Calculated properties

Crystal	System	Theory	Remark	Result
(01-12) InF3 surface	ligand transfer F* + HI → I* + HF, which hands I to a top In atom (originally bonded to 6 F), periodic surface cell, 1.17 nm² in area	transition-state theory on rev-vdW-DF2//r²SCAN+rVV10	r2SCAN+rVV10 missed its lab check on barriers	log10 of the rate of crossing the barrier in s⁻¹ (from the gas at 1 Torr, per free site, 350 °C) 4.4; log10 of the rate constant of crossing the barrier in s⁻¹ (from the adsorbed state, 150 °C) 11.2; log10 of the rate constant of crossing the barrier in s⁻¹ (from the adsorbed state, 250 °C) 11.5; log10 of the rate constant of crossing the barrier in s⁻¹ (from the adsorbed state, 350 °C) 11.7
hydroxylated β-Ga2O3(010), with 5.8 terminal OH and 5.8 bridging OH per nm²	reaction O-H* + GaI3 → O-GaI2* + HI (first ligand exchange), 1.37 nm² cell	transition-state theory on RPBE//r²SCAN+rVV10	r2SCAN+rVV10 missed its lab check on barriers; a lower path may exist	log10 of the rate of crossing the barrier in s⁻¹ (from the gas at 1 Torr, per free site, 300 °C) -16.6; log10 of the rate of crossing the barrier in s⁻¹ (from the gas at 1 Torr, per free site, 400 °C) -14.1
2×1-reconstructed Si(100) surface with each dimer atom capped by a single hydrogen atom	reaction Si-H* + SiH3(NSi2H6) → Si-NSi2H6* + SiH4 (ligand's swap with surface hydrogen), simulation box cross-sectional area: 1.18 nm2	transition-state theory on HSE06-D3(BJ)//r²SCAN+rVV10	not checked against measurements	log10 of the rate of crossing the barrier in s⁻¹ (from the gas at 1 Torr, per free site, 100 °C) -14.0; log10 of the rate of crossing the barrier in s⁻¹ (from the gas at 1 Torr, per free site, 200 °C) -11.3; log10 of the rate of crossing the barrier in s⁻¹ (from the gas at 1 Torr, per free site, 300 °C) -9.5; log10 of the rate of crossing the barrier in s⁻¹ (from the gas at 1 Torr, per free site, 400 °C) -8.2; log10 of the rate constant of crossing the barrier in s⁻¹ (from the adsorbed state, 100 °C) -9.9; log10 of the rate constant of crossing the barrier in s⁻¹ (from the adsorbed state, 200 °C) -5.5
Ge(100)-2×1 with the dangling bond of every dimer atom saturated by one H	etch step (*Ge)2(*GeH)GeBr + HF(g) → (*Ge)2GeBrF + *GeH2 (HF breaking the Ge-Ge dimer bond), simulation box with 1.28 nm² in-plane area	transition-state theory on HSE06-D3(BJ)//r²SCAN+rVV10	r2SCAN+rVV10 missed its lab check on barriers	log10 of the rate of crossing the barrier in s⁻¹ (from the gas at 1 Torr, per free site, 25 °C) -19.0; log10 of the rate of crossing the barrier in s⁻¹ (from the gas at 1 Torr, per free site, 250 °C) -9.5; log10 of the rate of crossing the barrier in s⁻¹ (from the gas at 1 Torr, per free site, 600 °C) -4.3; log10 of the rate constant of crossing the barrier in s⁻¹ (from the adsorbed state, 25 °C) -14.3; log10 of the rate constant of crossing the barrier in s⁻¹ (from the adsorbed state, 250 °C) -2.8; log10 of the rate constant of crossing the barrier in s⁻¹ (from the adsorbed state, 600 °C) 3.3
clean GaAs(001)-c(4×4)β	reaction Bi(CH3)3(g) → Bi(CH3)2* + CH3* (dissociative adsorption) at the two atoms of one dimer (bare As and bare As), the dimer is the middle one of its block, 1.28 nm² cell	transition-state theory on HSE06-D3(BJ)//r²SCAN+rVV10	r2SCAN+rVV10 missed its lab check on barriers	log10 of the rate of crossing the barrier in s⁻¹ (from the gas at 1 Torr, per free site, 400 °C) -8.6; log10 of the rate of crossing the barrier in s⁻¹ (from the gas at 1 Torr, per free site, 550 °C) -6.6; log10 of the rate of crossing the barrier in s⁻¹ (from the gas at 1 Torr, per free site, 700 °C) -5.2; log10 of the rate constant of crossing the barrier in s⁻¹ (from the adsorbed state, 400 °C) -1.7; log10 of the rate constant of crossing the barrier in s⁻¹ (from the adsorbed state, 550 °C) 1.0; log10 of the rate constant of crossing the barrier in s⁻¹ (from the adsorbed state, 700 °C) 2.9
OH/H-terminated Si0.5Ge0.5(100), OH on the dimer Si and H on the dimer Ge, alternating sides along the row	reaction O-H* + TiCl4 → O-TiCl3* + HCl (first ligand exchange), slab model with a 1.22 nm² lateral cell	transition-state theory on r²SCAN+rVV10	this method missed its lab check on barriers; one random arrangement of the alloy	log10 of the rate of crossing the barrier in s⁻¹ (from the gas at 1 Torr, per free site, 300 °C) 4.2; log10 of the rate of crossing the barrier in s⁻¹ (from the gas at 1 Torr, per free site, 400 °C) 3.8; log10 of the rate constant of crossing the barrier in s⁻¹ (from the adsorbed state, 100 °C) 7.1; log10 of the rate constant of crossing the barrier in s⁻¹ (from the adsorbed state, 200 °C) 8.4; log10 of the rate constant of crossing the barrier in s⁻¹ (from the adsorbed state, 300 °C) 9.2; log10 of the rate constant of crossing the barrier in s⁻¹ (from the adsorbed state, 400 °C) 9.8
clean m-WO3(001)	etch step CF4(g) → CF3 (on 1 O) + F (on 1 W) (CF4 breaking its C-F bond), periodic surface cell, 1.08 nm² in area	transition-state theory on ωB97M-V//r²SCAN+rVV10	not checked against measurements; a lower path may exist	log10 of the rate of crossing the barrier in s⁻¹ (from the gas at 1 Torr, per free site, 25 °C) -38.2; log10 of the rate of crossing the barrier in s⁻¹ (from the gas at 1 Torr, per free site, 250 °C) -21.0; log10 of the rate of crossing the barrier in s⁻¹ (from the gas at 1 Torr, per free site, 600 °C) -11.7; log10 of the rate constant of crossing the barrier in s⁻¹ (from the adsorbed state, 25 °C) -33.2; log10 of the rate constant of crossing the barrier in s⁻¹ (from the adsorbed state, 250 °C) -13.8; log10 of the rate constant of crossing the barrier in s⁻¹ (from the adsorbed state, 600 °C) -3.5
β-Si3N4(10-10) with surface group densities of 4.5 nm⁻² for NH2 and 4.5 nm⁻² for NH	etch step (*N)3Si(NH2) + HCl(g) → (*N)2SiCl(NH2) + *NH (HCl breaking the Si-N back bond), simulation box with 1.32 nm² in-plane area	transition-state theory on RPBE//r²SCAN+rVV10	r2SCAN+rVV10 missed its lab check on barriers; a higher saddle may lie on the way; the saddle covers only a later part of the step	log10 of the rate of crossing the barrier in s⁻¹ (from the gas at 1 Torr, per free site, 600 °C) -5.7
otherwise clean AlN(11-20)	reaction N2H4(g) + H* → N2H3* + H2(g) (exchange with a surface group; the molecule's H atom bonds to the surface group's H atom, and the rest of the molecule stays on the surface) at a surface Al atom, 1.07 nm² cell	transition-state theory on HSE06-D3(BJ)//r²SCAN+rVV10	not checked against measurements; the barrier may be largely the molecule's release from another site	log10 of the rate of crossing the barrier in s⁻¹ (from the gas at 1 Torr, per free site, 1350 °C) 4.5; log10 of the rate of crossing the barrier in s⁻¹ (from the gas at 1 Torr, per free site, 1600 °C) 4.2; log10 of the rate constant of crossing the barrier in s⁻¹ (from the adsorbed state, 1100 °C) 8.7; log10 of the rate constant of crossing the barrier in s⁻¹ (from the adsorbed state, 1350 °C) 9.5; log10 of the rate constant of crossing the barrier in s⁻¹ (from the adsorbed state, 1600 °C) 10.1
α-cristobalite SiO2(101) slab terminated by 4.9 single Si–OH groups per nm² of surface	etch step (*O)3SiF + HF(g) → (*O)2SiF2 + *OH (HF breaking the Si-O back bond; biaxially strained by -2%), simulation box with 1.57 nm² in-plane area	transition-state theory on RPBE//r²SCAN+rVV10	r2SCAN+rVV10 missed its lab check on barriers; a lower path may exist	log10 of the rate of crossing the barrier in s⁻¹ (from the gas at 1 Torr, per free site, 25 °C) -20.2; log10 of the rate of crossing the barrier in s⁻¹ (from the gas at 1 Torr, per free site, 250 °C) -10.5; log10 of the rate of crossing the barrier in s⁻¹ (from the gas at 1 Torr, per free site, 600 °C) -5.2; log10 of the rate constant of crossing the barrier in s⁻¹ (from the adsorbed state, 25 °C) -15.7; log10 of the rate constant of crossing the barrier in s⁻¹ (from the adsorbed state, 250 °C) -3.7; log10 of the rate constant of crossing the barrier in s⁻¹ (from the adsorbed state, 600 °C) 2.7
non-crystalline Si2N2O with functional groups at areal densities of 1.7 nm⁻² (NH2), 3.4 nm⁻² (OH) and 3.4 nm⁻² (NH)	etch step (*O)Si(OH)3 + H2O(g) → *OH + Si(OH)4(g) (H2O breaking the last Si-O back bond; once the site has reacted with 2 H2O), initial coordination shell of the reacting Si: 4 O at 1.62, 1.63, 1.63 and 1.68 Å, scissile bond 1.68 Å, supercell area 1.18 nm²	transition-state theory on RPBE//r²SCAN+rVV10	r2SCAN+rVV10 missed its lab check on barriers; a higher saddle may lie on the way; its edge-sharing tetrahedra may be unusually reactive; one patch of a glass that a learned potential made; one site of one small amorphous model; the surface is metastable, as it has a lower form	log10 of the rate of crossing the barrier in s⁻¹ (from the gas at 1 Torr, per free site, 25 °C) -18.2; log10 of the rate of crossing the barrier in s⁻¹ (from the gas at 1 Torr, per free site, 250 °C) -9.6; log10 of the rate of crossing the barrier in s⁻¹ (from the gas at 1 Torr, per free site, 600 °C) -4.9
clean GaSb(110)	reaction Bi(CH3)3(g) → Bi(CH3)2* + CH3* (dissociative adsorption; Bi(CH3)2 goes to the Sb atom and CH3 to the Ga atom) at two bonded surface atoms (bare Ga and bare Sb), 1.58 nm² cell	transition-state theory on RPBE//r²SCAN+rVV10	r2SCAN+rVV10 missed its lab check on barriers; a higher saddle may lie on the way	log10 of the rate of crossing the barrier in s⁻¹ (from the gas at 1 Torr, per free site, 400 °C) -9.2; log10 of the rate of crossing the barrier in s⁻¹ (from the gas at 1 Torr, per free site, 550 °C) -7.2; log10 of the rate of crossing the barrier in s⁻¹ (from the gas at 1 Torr, per free site, 700 °C) -5.8
4H-SiC(11-20):H surface	reaction CH4(g) + H* → CH3* + H2(g) (exchange with a surface group; the two bonds swap partners) at a surface Si atom, simulation box cross-sectional area: 1.07 nm2	transition-state theory on HSE06-D3(BJ)//r²SCAN+rVV10 with a CCSD(T) cluster correction	not checked against measurements	log10 of the rate of crossing the barrier in s⁻¹ (from the gas at 1 Torr, per free site, 1100 °C) -9.1; log10 of the rate of crossing the barrier in s⁻¹ (from the gas at 1 Torr, per free site, 1350 °C) -7.0; log10 of the rate of crossing the barrier in s⁻¹ (from the gas at 1 Torr, per free site, 1600 °C) -5.4
hydroxylated wurtzite ZnO(10-10), with 3.0 terminal OH, 3.0 bridging OH and 3.0 H2O per nm²	reaction O-H* + GaMe3 → O-GaMe2* + CH4 (first ligand exchange), 1.34 nm² cell	transition-state theory on ωB97M-V//r²SCAN+rVV10	r2SCAN+rVV10 missed its lab check on barriers	log10 of the rate of crossing the barrier in s⁻¹ (from the gas at 1 Torr, per free site, 100 °C) 2.5; log10 of the rate of crossing the barrier in s⁻¹ (from the gas at 1 Torr, per free site, 200 °C) 2.0; log10 of the rate of crossing the barrier in s⁻¹ (from the gas at 1 Torr, per free site, 300 °C) 1.7; log10 of the rate of crossing the barrier in s⁻¹ (from the gas at 1 Torr, per free site, 400 °C) 1.5; log10 of the rate constant of crossing the barrier in s⁻¹ (from the adsorbed state, 100 °C) 2.6; log10 of the rate constant of crossing the barrier in s⁻¹ (from the adsorbed state, 200 °C) 4.8
clean InN(0001) with a 2×2 In-adatom reconstruction	reaction NH2N(CH3)2(g) → NH2* + N(CH3)2* (dissociative adsorption; NH2 goes to the In rest atom and N(CH3)2 to the In adatom) at an adatom and the nearest rest atom (bare In and bare In), slab model with a 1.30 nm² lateral cell	transition-state theory on RPBE//r²SCAN+rVV10	r2SCAN+rVV10 missed its lab check on barriers; its electronic state is in doubt	log10 of the rate of crossing the barrier in s⁻¹ (from the gas at 1 Torr, per free site, 400 °C) -1.4; log10 of the rate of crossing the barrier in s⁻¹ (from the gas at 1 Torr, per free site, 550 °C) -1.0; log10 of the rate of crossing the barrier in s⁻¹ (from the gas at 1 Torr, per free site, 700 °C) -0.6
chlorine-passivated germanium (001) surface with 2×1 periodicity	reaction SiH2Cl2(g) + Cl* → H* + SiHCl3(g) (exchange with a surface group; the two bonds swap partners) at a surface Sn atom next to Ge, slab model with a 2.56 nm² lateral cell	transition-state theory on r²SCAN+rVV10	not checked against measurements	log10 of the rate of crossing the barrier in s⁻¹ (from the gas at 1 Torr, per free site, 300 °C) -8.0; log10 of the rate of crossing the barrier in s⁻¹ (from the gas at 1 Torr, per free site, 400 °C) -6.7; log10 of the rate of crossing the barrier in s⁻¹ (from the gas at 1 Torr, per free site, 500 °C) -5.7; log10 of the rate constant of crossing the barrier in s⁻¹ (from the adsorbed state, 300 °C) 1.4; log10 of the rate constant of crossing the barrier in s⁻¹ (from the adsorbed state, 400 °C) 2.9; log10 of the rate constant of crossing the barrier in s⁻¹ (from the adsorbed state, 500 °C) 4.1